With r2SCAN, we obtain for Hf–Sc–Al–O glass (23.9 at.% Hf, 7.7 at.% Sc, 3.5 at.% Al and 64.8 at.% O) (remark: a learned potential made the glass) a static dielectric constant of 17.9. Calculations on amorphous Si54La20Ti20Sr6 oxide with r2SCAN (remark: a learned potential made the glass) yield a static dielectric constant of 11.2. With r2SCAN+rVV10, we obtain for Zn–Ge–W–In–O glass (17.8 at.% Zn, 9.7 at.% Ge, 7.4 at.% W, 2.2 at.% In and 62.8 at.% O) (remark: a learned potential made the glass) a density of 5.545 g/cm³, a Young's modulus of 61.6 GPa, a mean coordination of the cations of 4.49, a mean bond length of 1.911 Å and a formation energy of -1.85 eV/atom. With r2SCAN+rVV10, we obtain for Si–K–P–O glass (18.6 at.% Si, 10.4 at.% K, 8.2 at.% P and 62.8 at.% O) (remark: a learned potential made the glass) a density of 2.287 g/cm³, a Young's modulus of 34.9 GPa, a mean coordination of the cations of 4.84, a mean bond length of 2.108 Å and a formation energy of -2.71 eV/atom.